Simulation summary

trimethyl(methylcyclopentadienyl)platinum on clean molybdenum (110), molecular adsorption, coverage 0.89 nm⁻² by r2SCAN+rVV10 (remark: partly dissociated, with a bond stretched by over 18%) → Bader charge on the adsorbate (net, positive for electron loss) -1.93 e, work function shift upon adsorption -1.15 eV
H2O on Ir(211) at an initial Cp coverage of 1.6 nm⁻², 1.82 nm² surface supercell by rev-vdW-DF2 → Bader charge on the adsorbate (net) 0.05 e, adsorbate-induced work function change -0.06 eV, highest harmonic vibrational frequency of the adsorbate 3531 cm^-1
Ni(CO) on the Si-terminated (111) surface of NiSi2 precovered with 15.6 Ni/nm², 1.15 nm² surface supercell by rev-vdW-DF2 → Bader charge on the adsorbate (net) -0.02 e, adsorbate-induced work function change 0.19 eV, highest harmonic vibrational frequency of the adsorbate 2017 cm^-1
Ni(EtCp)2 adsorbed on Al/Ni-terminated NiAl(110) precovered with 21.9 Ni per nm², 1.64 nm² surface supercell by rev-vdW-DF2 (remark: the program warned about an electronic state) → Bader charge on the adsorbate (net) 0.21 e, adsorbate-induced work function change -1.42 eV, highest harmonic vibrational frequency of the adsorbate 3153 cm^-1